DFT results

crystal & space group & case & method & remark & result \\
\hline
C11H12FIN4O3 & P1 & at 2 GPa & r2SCAN+D3(BJ) & without LO-TO splitting & highest optical phonon frequency at Γ 3705 cm⁻¹ \\
CuLiRbAs & P21/m & +1% biaxial strain in the (001) plane & DSH & - & theoretical direct band gap 2.149 eV \\
Zn4FeSc2Ge2 & I4/mmm & spins alternating (101) planes & DFT-PBEsol & - & mean density of states in a window of roughly ±0.4 eV centred on E_F 0.504 states/eV per atom; largest atomic spin magnetic moment 2.042 μ_B; energy relative to the ferromagnetically initialized state 52.94 meV per Fe atom \\
Ni3CoPtFe5 & P4mm & -0.8% biaxial strain in the (001) plane & DFT (r2SCAN) & - & magnetization M 1.9 μ_B/atom \\
GaZr4SiC2 & P-6m2 & -1.2% biaxial strain in the (10-10) plane & BEEF-vdW & - & mean density of states in a window of roughly ±0.2 eV centred on E_F 0.358 states/eV per atom \\
TiHf2S2Se4 & P3m1 & - & DFT (LDA) & doubtful: it includes the strain energy of another functional's geometry & formation energy -1.5 eV/atom \\
Al4InAs4Sb & R3m & +1% biaxial strain in the (0001) plane, other dimensions held & hybrid DFT (HSE06) & - & electron band mass 0.10 m_e \\
Ni6HfGe6 & P6/mmm & +1.5% biaxial strain in the (0001) plane, other dimensions held & hybrid DFT (HSE06) & - & mean density of states in a window of roughly ±0.4 eV centred on E_F 0.393 states/eV per atom; elastic strain energy 6.322 meV per atom; average in-plane stress (σ_xx + σ_yy)/2 (tensile > 0) 5.030 GPa \\
CoFe6Si & P4/mmm & - & PBEsol+DMFT & - & long-time d-shell moment in the paramagnet (maximum over sites) 2.102 μ_B; maximum equal-time d-shell moment 2.459 μ_B \\
CrLi2Br4 & C2/m & +0.8% biaxial strain in the (010) plane & DFT-PBEsol & - & reciprocal of the direction-averaged inverse hole effective mass 3.426 m_e; largest atomic spin magnetic moment 3.391 μ_B; elastic strain energy 0.245 meV per atom; average in-plane stress (σ_xx + σ_yy)/2 (tensile > 0) 0.305 GPa \\
MnGa2PO8 & Cmmm & - & PBEsol+SOC & - & magnetization M 0.2 μ_B/atom \\
MnLi2SiSe4 & I-4 & - & DFT-PBEsol & - & formation energy -0.7 eV/atom \\
ZnCd3Mg2O6 & P2/m & -1% uniaxial strain along [010] & DFT-PBEsol & - & elastic strain energy 0.661 meV per atom; stress along the uniaxial loading direction (positive for tension) -1.670 GPa \\
nickel selenite & Pnma & -1.5% biaxial strain in the (001) plane & DFT-PBEsol & not the ground state & magnetization M 0.4 μ_B/atom \\
Mn2RhAuSb2 & P-4m2 & - & MACE-MPA-0 (machine-learned potential) & - & bulk modulus K 95 GPa \\
C2H2N6O4 & P21/c & at 1.5 GPa & rVV10 & - & lowest optical phonon frequency at Γ (imaginary shown as negative) 44.90 cm⁻¹ \\